First-principles data

DFT-PBE gives Mg3SnSi2N6 (space group P31m) (+1% biaxial strain in the (11-20) plane) a calculated band gap of 0.3 eV. PBEsol+D3(BJ) predicts that moschelite (mercurous iodide) (space group I4/mmm, #139) (remark: doubtful: it relaxed to a cell whose proportions differ from the given one's by over 8%) has a calculated min. direct gap of 1.431 eV. DFT-PBEsol gives Mg₂CdZnO₄ (space group Pm, #6) an electron effective mass of 0.22 m_e. PET-OMAD-S (machine-learned potential) gives Al₄As₃P (space group P4̄3m, #215) (remark: without LO-TO splitting) a highest Γ-point phonon frequency of 391 cm⁻¹.